{"compound": "bixbyite In2O3", "space_group": "Ia-3", "system": "C on O's site next to interstitial H, charge 0, spin 1/2, about C1 symmetry, nucleus: In with 5 O at 2.14 to 2.22 Å and 1 C at 2.40 Å, 2.4 Å from the atom with the most spin", "method": "r2SCAN on HSE06 geometries", "remark": "this charge is never the stable one", "quadrupolar coupling constant CQ of ¹¹⁵In [MHz]": -93.8, "net unpaired spin inside the atomic Voronoi polyhedron [electrons]": 0.006}